{"formula": "KIn2CSb", "sg": "P4mm", "xc": "DFT (r2SCAN)", "lattice constant a [Å]": 4.604, "lattice constant c [Å]": 6.662, "density [g/cm³]": 4.733, "mean distance to the nearest neighbour [Å]": 2.590, "shortest distance from In to its first shell of neighbours [Å]": 2.341, "longest distance from In to its first shell of neighbours [Å]": 2.341}
{"formula": "PbGe7", "sg": "No. 25", "xc": "DFT (r2SCAN)", "longest distance from Ge to its first shell of neighbours [Å]": 2.690}
{"formula": "SnS2", "sg": "I-42d", "case": "+2.4% shear strain between [001] and [110]", "xc": "revPBE", "hole mass (harmonic mean over directions) [m_e]": 0.502}
{"formula": "Ag2BaSe2", "sg": "No. 139", "case": "-2% biaxial strain parallel to (001)", "xc": "SevenNet-0 (machine-learned potential)", "energy relative to the unstrained cell [meV/atom]": 4.558, "mean in-plane stress, positive in tension [GPa]": -1.477}